NbMoCN (space group No. 156), O dopant on a C site (OC), 25% O by DFT (PBE) => lattice constant a 2.971 Å, lattice constant c 5.537 Å, mean distance from the doped site to its 6 nearest neighbours 2.238 Å, change in volume per atom 0.572 %
Rh (space group No. 225), neutral vacancy (VRh), 27-atom cell by DFT (PBEsol) => density of states within about 0.4 eV of the Fermi level 1.428 states/eV per atom
Sr2Ag5Zn5 (space group No. 183) by DFT (PBE) (remark: doubtful) => density of states within about 0.4 eV of the Fermi level 0.487 states/eV per atom
NbWCrN3 (space group No. 156), Sb dopant on a Nb site (SbNb) (site 1 of 2), 25% Sb by DFT-LDA => density of states within about 0.4 eV of the Fermi level 0.507 states/eV per atom, spin polarisation near the Fermi level 9.79 %, net spin moment of the cell 3.438 μB, largest spin moment on one atom 1.802 μB
WMo2Si6 (space group No. 21) by SevenNet-0 (machine-learned potential) (remark: without LO-TO splitting) => top optical phonon 335 cm⁻¹
CuGaS2 (space group No. 166), neutral Cu-site vacancy (VCu), 28-atom cell by r2SCAN meta-GGA => density of states within about 0.4 eV of the Fermi level 0.393 states/eV per atom
CdInAlS4, neutral S vacancy (next to 3 Cd and 1 In) in a sheet, 28-atom cell by HSE06@PBE (remark: doubtful) => electron affinity 3.7 eV
Cs2PtCl6 (space group No. 225), neutral Li in an interstitial position (Li_{i}), 36-atom cell by DFT (PBE) => largest shift of a host atom 0.487 Å
CsRbLiInCl6 (space group No. 216), Cd dopant on an In site (CdIn), 1 in 4 by DFT (PBE) (remark: doubtful: the moment doesn't fit the electron count, so bands are partly filled on this k-mesh) => net spin moment of the cell 0.501 μB, largest spin moment on one atom 0.053 μB
W4Re (space group No. 166), (0001) surface, 13.6 Å film by DFT (PBEsol) => surface energy 3.8 J/m²
Ti2AlC MAX phase, (11-20) surface, 7.6 Å film by optB88-vdW => density of states within about 0.2 eV of the Fermi level 0.789 states/eV per atom
2H-WTe2 (space group P63/mmc), sheet, 1 layer by DFT-LDA => ionization potential 4.9 eV